Computed values

Within MS0, V2Ru3 (I4/mmm) is found to have a D(E) averaged from about 0.4 eV below to about 0.4 eV above E$_{F}$ of 0.709 states/eV per atom. Within DFT-PBEsol, a (110) slab of cubic TiFe$_{2}$Al (Fm-3m, cubic) (4.1 Å thick layer) (remark: doubtful) is found to have a magnetic moment per atom of 0.53 μB per atom. Within hybrid DFT (HSE06), a neutral zinc-on-mercury antisite defect (site 2 of 3) in rhombohedral CdHg$_{3}$Zn$_{3}$Te$_{7}$ (R3m, rhombohedral) (42-atom simulation cell) is found to have a computed width of the largest electronic gap close to E$_{F}$ of 0.854 eV and a computed energy gap between occupied and unoccupied states of 0.854 eV. Within DFT (LDA), a neutral vacant hafnium site (next to 6 Hf, 4 Ni and 5 Si) in orthorhombic Hf$_{3}$PdNiSi$_{3}$ (Amm2, orthorhombic) (48-atom simulation cell) is found to have a D(E) averaged from about 0.4 eV below to about 0.4 eV above E$_{F}$ of 0.463 states/eV per atom. InAl3Sb2As2 (P1) was studied in DFT (r2SCAN), where its hole effective mass (harmonic mean over directions) equals 0.191 m_e and its mixing energy relative to InAl$_{3}$Sb$_{4}$ and InAl$_{3}$As$_{4}$ in the Cm structure equals 34.64 meV/atom. Within LAK, tetragonal CaLa$_{2}$Cu$_{3}$ (P4/mmm, tetragonal) is found to have a D(E) averaged from about 0.4 eV below to about 0.4 eV above E$_{F}$ of 0.751 states/eV per atom. Within MACE-MPA-0 (machine-learned potential), orthorhombic Hf$_{3}$NbCN$_{2}$ (Imm2, orthorhombic) is found to have a bulk modulus B$_{0}$ of 237 GPa. monoclinic ZrTeSe$_{4}$ (C2/m, monoclinic) was studied in r2SCAN+D3(BJ), where its lattice parameter along the a axis equals 13.97 Å, its lattice parameter b equals 3.854 Å and its length of lattice vector c equals 6.816 Å. tetragonal Sr$_{2}$TiPtO$_{6}$ (I4/m, tetragonal) was studied in HISS (remark: doubtful), where its hole effective mass (harmonic mean over directions) equals 1.648 m_e. Within hybrid DFT (HSE06), a neutral C interstitial in Mg3Ni2Ga (Fd-3m) (24-atom cell) is found to have a D(E) averaged from about 0.4 eV below to about 0.4 eV above E$_{F}$ of 0.308 states/eV per atom. Within r2SCAN+rVV10, bismuth on the manganese site in monoclinic Mg$_{5}$MnS$_{6}$ (C2/m, monoclinic) (1/4 substitution) (remark: doubtful: the run may have ended in a false, metastable or unconverged electronic or spin state) is found to have a cell spin magnetic moment of 15.94 Bohr magnetons. Within hybrid DFT (HSE06), a (11-20) slab of NiAs-type titanium(II) sulfide (11.2 Å thick layer) is found to have an E$_{vac}$ − E$_{F}$ of 3.60 eV. Within r2SCAN+D3(BJ), monoclinic Sb$_{6}$SeTe$_{8}$ (C2/m, monoclinic) (remark: doubtful: the gap is so narrow that the bands may be inverted) is found to have an average electron effective mass of 0.10 m_e. Within DFT-PBEsol, a neutral iron-on-vanadium antisite defect in tetragonal iron(III) vanadate (I-4m2, tetragonal) (24-atom simulation cell) is found to have a mean outward displacement of first-shell atoms from the defect site of 0.002 Å and a maximum host-atom displacement of 0.068 Å. monoclinic Ba$_{4}$Bi$_{2}$S (C2/m, monoclinic) was studied in DFT-PBEsol, where its Hill shear modulus equals 14.89 GPa, its Hill-averaged Young's modulus equals 37.70 GPa, its Poisson's ratio (Hill) equals 0.266, its longitudinal acoustic velocity (polycrystalline average) equals 2.778 km s⁻¹ and its v$_{t}$ (polycrystal) equals 1.568 km s⁻¹. Within hybrid DFT (HSE06), orthorhombic KAlSeTe (I2$_{1}$2$_{1}$2$_{1}$, orthorhombic) is found to have a Hill shear modulus of 9.00 GPa, a Hill-averaged Young's modulus of 23.77 GPa, a Poisson's ratio (Hill) of 0.320, a longitudinal acoustic velocity (polycrystalline average) of 3.151 km s⁻¹, a v$_{t}$ (polycrystal) of 1.621 km s⁻¹ and a Debye temperature derived from elastic moduli of 168.4 K.